DFT results

* a free-standing (100) film of 8 cation layers cut from tetragonal (P42/nmc) HfO2, indexed on a 3.6 × 3.6 × 5.2 Å cell, at +1.5% biaxial strain, bare: r2SCAN+rVV10 (remark: not checked against measurements; the film left that phase as it relaxed, and what it became depends on the search) average metal–oxygen bond distance for surface O bonded to 3 cations 2.15 Å, mean Bader charge of 3-coordinate oxygen at the surface -1.31 e